Computed values

1. Mg5Rh4Pt [P4/mmm]: PBEsol density of states within about 0.2 eV of the Fermi level 0.544 states/eV per atom, shear modulus (Hill average) 63.37 GPa, Young's modulus (Hill average) 163.4 GPa, elastic constant C11 181.4 GPa, elastic constant C12 104.3 GPa, elastic constant C13 100.6 GPa